Computed values

## Co3Se4 [C2/m]
r²SCAN+rVV10, from the Fermi surface results
mean plasma frequency: 0.84 eV

## Al3Co2 [I4/mmm]
r²SCAN, from the Fermi surface results
mean plasma frequency: 3.71 eV

## Li3RhAl4 [I4/mmm]
r²SCAN, from the Fermi surface results
mean plasma frequency: 5.20 eV

## Cu3Ni4O12Tm [Im-3]
r²SCAN, from the Fermi surface results
mean plasma frequency: 2.47 eV